Compound & Space group & Method & Net magnetic moment [μB per atom] \\
\hline
Rb16Li7AuAl8H48 & C2/m & r²SCANh & 0.00 \\
tetragonal Ti2GaAl & P4/mmm & r2SCAN & 0.00 \\
Cu16Mg8PtGe7Te32 & I-42m & r²SCAN+rVV10 & 0.00 \\
As3Se2 & R-3m & r²SCAN+rVV10 & 0.00 \\